Calculated properties

Task: estimate the r2SCAN result for the 121Sb Mössbauer resonance in Zr5BSb3 [P63/mcm, No. 193].
Answer: Sb Mössbauer shift δ (w.r.t. InSb) 1.81 mm/s, quadrupolar coupling constant at the Sb nucleus 5.75 mm/s, Vzz(Sb) -13.1 ×10²¹ V/m² and Sb quadrupolar asymmetry parameter ηQ 0.74